Computed values

rev-vdW-DF2 on r2SCAN+rVV10 geometries predicts that one H2 molecule in Y$_{2}$Si$_{2}$O$_{7}$ with an amorphous structure (at one cell's bottleneck, in a ring of 3 Y, 2 Si and 5 O atoms, centred 1.8 Å from the nearest atom of the undisturbed glass, closest contact H to O 1.93 Å) (remark: not checked against measurements; a learned potential made the glass; bonds of the glass change) has a barrier to permeation (highest point of the easiest path through the glass, relative to the free gas) of 1.52 eV and a barrier to diffusion (highest point of the easiest path through the glass, relative to the lowest site) of 1.57 eV.
r2SCAN on r2SCAN+rVV10 geometries predicts that one He atom in La$_{2}$Si$_{2}$O$_{7}$ with an amorphous structure (at one cell's bottleneck, in a ring of 3 La, 1 Si and 4 O atoms, centred 1.87 Å from the nearest atom of the undisturbed glass, closest contact He to O 2.09 Å) (remark: not checked against measurements; a learned potential made the glass) has a barrier to permeation (highest point of the easiest path through the glass, relative to the free gas) of 1.16 eV and a barrier to diffusion (highest point of the easiest path through the glass, relative to the lowest site) of 1.11 eV.
r2SCAN on r2SCAN+rVV10 geometries gives one Kr atom in ZrSiO$_{4}$ with an amorphous structure (remark: not checked against measurements; a learned potential made the glass; in some cells what the saddle joins is unconfirmed) a barrier to permeation (highest point of the easiest path through the glass, relative to the free gas, median over 5 cells) of 3.57 eV and a barrier to diffusion (highest point of the easiest path through the glass, relative to the lowest site, median over 5 cells) of 3.11 eV.
r2SCAN+rVV10 predicts that one Ne atom in SnO$_{2}$ with an amorphous structure (at one cell's bottleneck, in a ring of 5 Sn and 5 O atoms, centred 1.67 Å from the nearest atom of the undisturbed glass, closest contact Ne to O 2.22 Å) (remark: not checked against measurements; a learned potential made the glass) has a barrier to permeation (highest point of the easiest path through the glass, relative to the free gas) of 1.77 eV, a barrier to diffusion (highest point of the easiest path through the glass, relative to the lowest site) of 1.62 eV and a zero-point correction to the barrier to permeation of 0.04 eV.
rev-vdW-DF2 on r2SCAN+rVV10 geometries predicts that one triplet O2 molecule in Na$_{2}$Si$_{2}$O$_{5}$ with an amorphous structure (at one cell's bottleneck, in a ring of 4 Na, 2 Si and 6 O atoms, centred 1.42 Å from the nearest atom of the undisturbed glass, closest contact O to O 2.56 Å) (remark: not checked against measurements; a learned potential made the glass; bonds of the glass change; the search can miss sites where the gas takes an electron or reacts) has a barrier to permeation (highest point of the easiest path through the glass, relative to the free gas) of 0.83 eV and a barrier to diffusion (highest point of the easiest path through the glass, relative to the lowest site) of 1.10 eV.
PBE0-D3(BJ) on r2SCAN+rVV10 geometries predicts that one CO molecule in amorphous TiSi2O6 (at one cell's bottleneck, in a ring of 2 Ti, 4 Si and 6 O atoms, centred 1.91 Å from the nearest atom of the undisturbed glass, closest contact O to O 2.55 Å) (remark: not checked against measurements; a learned potential made the glass) has a barrier to permeation (highest point of the easiest path through the glass, relative to the free gas) of 1.02 eV.
PBE0-D3(BJ) on r2SCAN+rVV10 geometries gives one NH3 molecule in a-SiO_x with x = 1.5 (simulation cell: Si$_{44}$O$_{66}$) (at one cell's bottleneck, in a ring of 7 Si and 5 O atoms, centred 1.57 Å from the nearest atom of the undisturbed glass, closest contact H to O 1.80 Å) (remark: not checked against measurements; the glass is a bond-switching model; for the intact gas, which may also react with the glass; a lower path may be missing) a barrier to permeation (highest point of the easiest path through the glass, relative to the free gas) of 0.89 eV and a barrier to diffusion (highest point of the easiest path through the glass, relative to the lowest site) of 1.54 eV.
PBE0-D3(BJ) on r2SCAN+rVV10 geometries gives one triplet O2 molecule in Sc$_{2}$O$_{3}$ with an amorphous structure (at one cell's bottleneck, in a ring of 4 Sc and 4 O atoms, centred 1.84 Å from the nearest atom of the undisturbed glass, closest contact O to O 2.08 Å) (remark: not checked against measurements; a learned potential made the glass; bonds of the glass change; the search can miss sites where the gas takes an electron or reacts; for the intact gas, which may also react with the glass; the gas is partly an ion, which semilocal DFT favours; some of the gas's spin passes to the glass; a lower path may be missing) a barrier to permeation (highest point of the easiest path through the glass, relative to the free gas) of 4.80 eV and a barrier to diffusion (highest point of the easiest path through the glass, relative to the lowest site) of 2.76 eV.
rev-vdW-DF2 on r2SCAN+rVV10 geometries predicts that one Ar atom in MgSiO$_{3}$ with an amorphous structure (at one cell's bottleneck, in a ring of 3 Mg, 3 Si and 6 O atoms, centred 2.03 Å from the nearest atom of the undisturbed glass, closest contact Ar to O 2.45 Å) (remark: not checked against measurements; a learned potential made the glass; bonds of the glass change; one of the path's saddles is unconfirmed, so the barrier may be too low; a lower path may be missing) has a barrier to permeation (highest point of the easiest path through the glass, relative to the free gas) of 3.11 eV and a barrier to diffusion (highest point of the easiest path through the glass, relative to the lowest site) of 2.40 eV.